First-principles data

We ran revPBE on rock-salt lead(II) sulfide and found that its bulk modulus B is 49 GPa. Experimentally, PbS (Fm-3m) has a bulk modulus of 52.88 GPa (galena, 298 K).